DFT results

| Crystal | Space group | Case | Method | Theoretical minimum vertical band gap [eV] |
|---|---|---|---|---|
| Mg2CuGaSe4 | I-42m | +2.4% uniaxial strain along [110] | HISS+SOC | 2.561 |